Calculated properties

r²SCAN gives a neutral Au vacancy (site 1 of 3) in LaAu6 in C2/c (28-atom cell, Au-rich) a formation energy E_f of 0.71 eV.
OFR2 gives C11b Cr2Al in I4/mmm a near-Fermi-level density of states (DOS, window half-width ≈ 0.4 eV) of 0.745 states/eV per atom.
optB88-vdW gives Ir3Rh2 in I4/mmm, No. 139 a near-Fermi-level density of states (DOS, window half-width ≈ 0.4 eV) of 1.121 states/eV per atom.
PBEsol0 predicts that the neutral V_As defect (next to 3 Sc and 3 Y) in Y5Sc3As8 in R-3m, No. 166 (supercell size: 32 atoms) (remark: doubtful) has a calculated HOMO-LUMO gap of 0.000 eV, a net spin magnetization integrated over the cell of 0.000 Bohr magnetons and a maximum atom-resolved spin moment of 0.000 Bohr magnetons.